{"compound": "free-standing (100) slab of polar orthorhombic (Pca21) HfO2 with 6 cation layers", "system": "polar c axis, coverage of 1 HF per 25 Å² on each face", "method": "r²SCAN+rVV10", "remark": "not checked against measurements; the bare film is only metastable; sensitive to the arrangement of H", "ionisation potential shift relative to the clean slab (measured from the bulk valence band maximum, averaged over the two faces) [eV]": 0.04}
{"compound": "α-quartz SiO2", "space_group": "P3221, No. 154", "system": "S replacing O next to P replacing Si, charge 0, spin 1/2, about C1 symmetry, nucleus: Si with 4 O at 1.61 to 1.63 Å, 3.09 Å from the atom with the most spin", "method": "r²SCAN on HSE06 geometries", "remark": "this charge is never the stable one", "spin-up minus spin-down electron count in the atom's Voronoi cell [electrons]": 0.004}